DFT-HSE06 run on ZnSe, H interstitial, q = +1 (remark: its small supercell probably lowers the symmetry; rough, as an atom is too loosely held to be harmonic) finished: on-site force constant of H (softest direction) = 0.5 eV/Å², on-site force constant of H (intermediate direction) = 0.5 eV/Å², on-site force constant of H (stiffest direction) = 21.1 eV/Å²